Simulation summary

Crystal; Space group; System; Theory; Remark; Result
SrThBr6; R-3; biaxial ε∥ = -2%, (0001) plane; r²SCAN; -; "ΔE vs. the undeformed cell 1.845 meV/atom; average in-plane stress (tensile positive) -0.416 GPa"
PtS; P4_2/m; biaxial ε∥ = -0.75%, (001) plane; r²SCAN; -; "ΔE vs. the undeformed cell 1.594 meV/atom; average in-plane stress (tensile positive) -1.991 GPa"
MgHgBeS3; Imm2; biaxial ε∥ = -3%, (001) plane; GGA-PBEsol; -; "ΔE vs. the undeformed cell 8.785 meV/atom; average in-plane stress (tensile positive) -2.406 GPa"
In2BP3; I-4m2; -3.6% biaxial strain in (001), no Poisson relaxation; AM05; -; "ΔE vs. the undeformed cell 31.52 meV/atom; average in-plane stress (tensile positive) -7.440 GPa"
MgCN2; R-3m; under uniaxial strain of -1% in the [11-20] direction; LDA; -; "ΔE vs. the undeformed cell 0.014 meV/atom; uniaxial stress (+ tensile, − compressive) -1.194 GPa"
alpha-Si3N4; -; biaxial ε∥ = +4.5%, (11-20) plane; GGA-PBEsol; -; "ΔE vs. the undeformed cell 58.06 meV/atom; average in-plane stress (tensile positive) 18.81 GPa"
CsRb2InBr3Cl; Pm; +1.6% biaxial strain in the (001) plane, other dimensions held; SevenNet-l3i5 (machine-learned potential); -; "ΔE vs. the undeformed cell 1.642 meV/atom; average in-plane stress (tensile positive) 0.359 GPa"
Mg2Sn2P3As; C2; +2.25% biaxial strain in (001), no Poisson relaxation; LDA; -; "ΔE vs. the undeformed cell 10.41 meV/atom; average in-plane stress (tensile positive) 2.801 GPa"
LiNbO2; P63/mmc; +1% uniaxial strain along [11-20]; PET-MAD-S 1.6+D3(BJ) (machine-learned potential); -; "ΔE vs. the undeformed cell 1.023 meV/atom; uniaxial stress (+ tensile, − compressive) 3.439 GPa"
Ga2PAs; P3m1; +0.5% biaxial strain in the (0001) plane; SevenNet-0 (machine-learned potential); -; "ΔE vs. the undeformed cell 0.420 meV/atom; average in-plane stress (tensile positive) 0.600 GPa"
Na2YBiTe3Se; Pm; biaxial ε∥ = +1%, (010) plane; GGA-PBEsol; -; "ΔE vs. the undeformed cell 1.156 meV/atom; average in-plane stress (tensile positive) 0.606 GPa"
LiAgGa2S4; I-42m; biaxial ε∥ = -1.2%, (001) plane; SevenNet-l3i5 (machine-learned potential); -; "ΔE vs. the undeformed cell 1.405 meV/atom; average in-plane stress (tensile positive) -0.892 GPa"
Pb2Cd2SSe3; Pm; +2.4% shear, axes [001] and [010]; GGA-PBEsol; -; "ΔE vs. the undeformed cell 1.040 meV/atom; shear stress σs 0.565 GPa"
Ba2MgInZn2Ga4; C222; -1.5% biaxial strain in (001), no Poisson relaxation; r²SCAN; -; "ΔE vs. the undeformed cell 4.152 meV/atom; average in-plane stress (tensile positive) -1.949 GPa"
ilmenite-type ZnTiO3; -; under uniaxial strain of +0.75% in the [0001] direction; r2SCAN+D3(BJ)-ATM; -; "ΔE vs. the undeformed cell 0.403 meV/atom; uniaxial stress (+ tensile, − compressive) 1.679 GPa"
SnB2TiO6; R-3; +1.6% biaxial strain in the (11-20) plane, other dimensions held; r2SCAN+rVV10; -; "ΔE vs. the undeformed cell 4.963 meV/atom; average in-plane stress (tensile positive) 4.352 GPa"
ZrSe2; R-3m; biaxial ε∥ = -1.5%, (0001) plane; r2SCAN+D3(BJ); -; "ΔE vs. the undeformed cell 5.233 meV/atom; average in-plane stress (tensile positive) -2.137 GPa"
ScAlN2; P-4m2; biaxial ε∥ = -1%, (001) plane; r²SCAN; -; "ΔE vs. the undeformed cell 1.662 meV/atom; average in-plane stress (tensile positive) -2.059 GPa"
AuGaSe2; P42/m; +2% biaxial strain in the (110) plane, other dimensions held; r²SCAN; -; "ΔE vs. the undeformed cell 2.936 meV/atom; average in-plane stress (tensile positive) 0.734 GPa"
BiO2; C2/c; +3% uniaxial strain along [001]; TM; -; "ΔE vs. the undeformed cell 4.015 meV/atom; uniaxial stress (+ tensile, − compressive) 3.308 GPa"
Ga4PAs2Sb; I-4; -2% uniaxial strain along [110]; GGA-PBEsol; -; "ΔE vs. the undeformed cell 3.274 meV/atom; uniaxial stress (+ tensile, − compressive) -2.273 GPa"
Hg5Se2Te3; R3m; under uniaxial strain of +1.5% in the [1-100] direction; SevenNet-l3i5 (machine-learned potential); -; "ΔE vs. the undeformed cell 0.855 meV/atom; uniaxial stress (+ tensile, − compressive) 0.537 GPa"
cubic CdS; F-43m; biaxial ε∥ = -1%, (110) plane; GGA-PBEsol; -; "ΔE vs. the undeformed cell 1.636 meV/atom; average in-plane stress (tensile positive) -0.888 GPa"
layered hexagonal MgMoN2; -; biaxial ε∥ = +1.6%, (11-20) plane; GGA-PBEsol; -; "ΔE vs. the undeformed cell 8.374 meV/atom; average in-plane stress (tensile positive) 8.773 GPa"
2H-BaNiO3; P63/mmc; +0.75% biaxial strain in the (10-10) plane; r²SCAN; -; "ΔE vs. the undeformed cell 1.033 meV/atom; average in-plane stress (tensile positive) 1.656 GPa"
orthorhombic SiS2; Ibam; under uniaxial strain of +3% in the [100] direction; PBEsol+D3(BJ); doubtful: it relaxed to a cell whose proportions differ from the given one's by over 8%; "ΔE vs. the undeformed cell 0.361 meV/atom; uniaxial stress (+ tensile, − compressive) 0.240 GPa"
InGaSSe; R3m; biaxial ε∥ = -2%, (0001) plane; vdW-DF-cx; -; "ΔE vs. the undeformed cell 6.048 meV/atom; average in-plane stress (tensile positive) -1.976 GPa"
In5NP3As; Imm2; under uniaxial strain of -2% in the [100] direction; r2SCAN+D3(BJ); -; "ΔE vs. the undeformed cell 2.932 meV/atom; uniaxial stress (+ tensile, − compressive) -2.010 GPa"
Al2In2N2PAs; Pmm2; +2% biaxial strain in (100), no Poisson relaxation; MACE-MPA-0 (machine-learned potential); doubtful: it relaxed to a cell whose proportions differ from the given one's by over 8%; "ΔE vs. the undeformed cell 9.559 meV/atom; average in-plane stress (tensile positive) 4.179 GPa"
hexagonal ZnTe; P6_3mc; +1.12% shear, axes [1-100] and [11-20]; BLYP; -; "ΔE vs. the undeformed cell 0.222 meV/atom; shear stress σs 0.216 GPa"
Al5P3BiSb; R3m; +1.8% shear, axes [1-100] and [0001]; HSE; -; "ΔE vs. the undeformed cell 0.806 meV/atom; shear stress σs 0.589 GPa"
AlBAs2; P-4m2; under uniaxial strain of -1.6% in the [001] direction; GGA-PBEsol; -; "ΔE vs. the undeformed cell 2.194 meV/atom; uniaxial stress (+ tensile, − compressive) -2.374 GPa"